Calculated properties

DD-PBE0 gives nitrogen substituting for oxygen in amorphous InGaZnO₄ with a low density of 5.53 g/cm³ (EF at the conduction band edge, referenced to half the total energies of N₂ and O₂) (remark: a learned potential made the glass; not checked against measurements, and a related check on crystals missed; a single hole may be bound too weakly) a standard deviation of the formation energy over sites, charge state 0 of 0.20 eV.